First-principles data

[ωB97M-V//r2SCAN+rVV10] fluorinated α-Al2O3(0001) with 15.3 F/nm², ligand transfer F* + GaCl3 → Cl* + GaFCl2, which hands Cl to a top Al atom (originally bonded to 3 O and 3 F), 1.37 nm² cell (remark: r2SCAN+rVV10 missed its lab check on barriers; a surface atom is also pulled from its site; the product has a lower form): effective barrier including desorption, defined as the largest rise from any state to a later state = 3.52 eV
[r2SCAN] amorphous gallium-zinc oxide (1:5 Ga:Zn), O atom (bonded to 4 Zn; 2.83 Å from the defect) at an O vacancy (charge +2; the missing O was bonded to 4 Zn; nearest metals Zn at 2.3 Å, Zn at 2.4 Å, Zn at 2.6 Å, Zn at 3.3 Å and Zn at 3.4 Å) (remark: not checked against measurements; a learned potential made the glass; without the cell's charged background, about 0.2 eV higher per unit of positive charge; with the core hole its sign may differ): O 1s binding energy shift in the initial-state approximation, relative to the O mean in the pristine film = 0.18 eV, initial-state ΔBE(O 1s) vs. the same atom without the defect = 0.49 eV
[harmonic transition-state theory on RPBE//rev-vdW-DF2] reaction Mo(CH2CHCH2)Cp(CO)2* + O* → Mo(CH2CCH2)Cp(CO)2* + OH* on Mo(321) (remark: an adsorbate's ring lies on the surface, and has nearly left its metal; the barrier may be far too high, as the path may not begin at the reactant's lowest pose; only an estimate, as no saddle converged): log10 of the forward reaction rate per site in s⁻¹ at unit coverages and 200 °C = -1.3, log10 of the forward reaction rate per site in s⁻¹ at unit coverages and 300 °C = 1.4, log10 of the forward reaction rate per site in s⁻¹ at unit coverages and 400 °C = 3.3
[r2SCAN] polar orthorhombic Hf0.5Zr0.5O2 (No. 29) with 3.12% of the anions replaced by N and 1.56% of the O sites vacant to balance charge, (001) film at 0% biaxial strain, one quasi-random Hf16Zr16O61N2 cell, uniform polarization reversal through the tetragonal structure (remark: the same calculation in r2SCAN+rVV10 missed its lab check; the tetragonal structure is distorted; real films switch at far lower fields): E_c,int from the path's maximum slope, forward direction = 13.6 MV/cm, homogeneous-switching coercive field from the path's steepest slope, backward = 10.1 MV/cm
[r2SCAN] amorphous gallium-zinc oxide (5:1 Ga:Zn), O atom (bonded to 3 Ga; 3.60 Å from the defect) at an O vacancy (charge 0; the missing O was bonded to 3 Ga and 1 Zn; nearest metals Ga at 1.6 Å, Ga at 1.8 Å, Ga at 2.1 Å, Zn at 2.7 Å and Ga at 3.5 Å) (remark: not checked against measurements; a learned potential made the glass; with the core hole its sign may differ): O 1s binding energy shift in the initial-state approximation, relative to the O mean in the pristine film = -0.05 eV, initial-state ΔBE(O 1s) vs. the same atom without the defect = 0.05 eV
[r2SCAN-D4/SMD//B3LYP-D4] aqueous-phase rupture of the Si–O linkage by HF in titanium silicate modeled as the cluster SiF3-OTi(OH)3, 3 further explicit waters, etchant at 1 mol/L, associative path (remark: this method missed its lab check; includes the metal's uptake of water; the metal may hold too few waters; forms with a further bridge, which can be much lower, were left out): free energy of the pre-reaction complex with respect to the isolated reactants at 25 °C = 7.1 kJ mol⁻¹, Gibbs energy of activation Δ‡G for TS1 measured from the isolated reactants (formation of the Si-F bond, 25 °C) = 7.9 kJ mol⁻¹, free energy of intermediate 1 (adduct) at 25 °C with respect to the separated reactants = -21.7 kJ mol⁻¹, Gibbs free energy change from the isolated reactants to the second transition state (involving 2 H transfers) at 25 °C = 20.8 kJ mol⁻¹, relative Gibbs energy of the adduct INT2 (25 °C, separated reactants as zero) = 3.5 kJ mol⁻¹, G(TS3, Si-O forming) − G(separated reactants) at 25 °C = 6.0 kJ mol⁻¹
[r2SCAN] Au [Fm-3m], interstitial C, most stable site, C next to 4 Au, C taken from CH4 with release of H2 (remark: this method missed its lab check on heats of solution): energy of solution ΔE_sol (ZPE not included) = 5.65 eV, ZPE-corrected solution energy = 5.08 eV
[RPBE] supported Fe_2 cluster on bare RuO2(110), lowest form found, unreacted with the surface (remark: the same calculation in r2SCAN+rVV10 missed its lab check; the slab's magnetism may be an artefact): E_b/n relative to isolated adatoms (positive = attractive) = -0.05 eV, reaction energy for cluster(N) → cluster(N−1) + isolated adatom, all adsorbed = -0.10 eV, E_form per atom (vs. bulk metal) = 0.98 eV, cluster binding energy per atom with respect to atoms in vacuum (> 0 if bound) = 3.29 eV
[TASK] Au-on-Si substitution near the interface of HfO2/SiO2 on Si0.75Ge0.25(001) coherently strained to Si, 3.0 Å into the Si0.75Ge0.25 from interface 1, the upper (001) face of Si0.75Ge0.25 against SiO2 (remark: one site in one model; one charge is only metastable): E_t − E_v (+1/0), Si0.75Ge0.25 = -0.26 eV, E_t − E_v (-1/-2), Si0.75Ge0.25 = 1.01 eV
[PBE0-D3(BJ)//ωB97X-D3(BJ)] the gas-phase dissociative ionization e⁻ + AlH2(NMe2) → AlH2 + NMe2⁺ (rearranged) + 2 e⁻ (remark: not checked against measurements): thermodynamic threshold (T = 0 K) = 9.73 eV
[r2SCAN+rVV10//rev-vdW-DF2] HfI4 on Hf/N-terminated HfN(100) (remark: the same calculation in rev-vdW-DF2 missed its lab check): binding energy to the surface (negative if bound) = -5.50 eV, formation energy (reference species: Hf(s), HI(g), H2(g)) = -10.81 eV
[HSE06] ZrSiO4 [I41/amd], vacancy of O next to interstitial H, charge 0, spin 1/2, about Cs symmetry, nucleus: H with 1 Si at 1.47 Å and 1 Zr at 2.36 Å, part of the defect, 2.81 Å from the atom with the most spin (remark: this charge is never the stable one): isotropic ¹H HFCC a_iso = -5.19 MHz, electron–nuclear dipolar coupling A_dip of ¹H (A∥ = A_iso + 2A_dip) = 10.5 MHz, spin-up minus spin-down electron count in the atom's Voronoi cell = 0.139 electrons, s-projected spin magnetization within the atom's PAW sphere = -0.001 electrons, PAW-sphere p spin population of the atom = 0.006 electrons
[HSE06] beta-Si3N4, substitutional C impurity at the Si site adjacent to a substitutional B impurity at the Si site, net spin 1 μB at charge 0 and 0 μB at charge -1, in a metastable form at charge -1 (remark: the pair isn't bound at some charges): mass-weighted displacement ΔQ between charge states 0 and -1 = 1.16 amu^½ Å, largest atomic displacement between the 0 and -1 charge states = 0.12 angstrom
[r2SCAN] Nb-doped MgZnO2 (Pmc2₁) with 3.12% of the Mg sites replaced by Nb (6.6×10²⁰ cm⁻³), ordered alloy, periodic array of neutral dopants, at the undoped r2SCAN lattice, no spin-orbit coupling (remark: not checked against measurements): band center of the lowest majority-spin Nb d-derived CB state above the valence-band maximum = 3.04 eV, bottom edge of the lowest Nb d level (majority spin) in the CB relative to the VBM = 2.99 eV, E_top − E_VBM of the lowest majority-spin Nb d resonance in the conduction band = 3.06 eV, electron filling of the lowest-lying majority-spin niobium d level within the conduction band = 100 %, niobium share of the lowest majority-spin Nb d band in the conduction band = 78 %
[r2SCAN on HSE06 geometries] Si, substitutional Sn adjacent to substitutional Au, charge 0, spin 1/2, about Cs symmetry, nucleus: Si with 3 Si at 2.32 to 2.36 Å and 1 Au at 2.36 Å, 4.13 Å from the atom with the most spin (remark: rough, as it's sensitive to the k-mesh; the isotropic part lacks core polarization): ²⁹Si Fermi contact term = 27.7 MHz, axial spin-dipolar term b of the ²⁹Si A-tensor (A∥ = a_iso + 2b) = 2.92 MHz
[optB88-vdW on rev-vdW-DF2 geometries] bare SnO2(110) in the rutile structure, ordered monolayer of the alcohol C18H38O (R-OH → RO* + H*, R = octadecyl, H* on a surface anion) (remark: not checked against measurements; sensitive to the slab's thickness; a small difference, which magnifies errors): reaction energy per additional molecule as coverage goes from 2.33 to 3.11 nm⁻² (negative if favourable) = -3.5 eV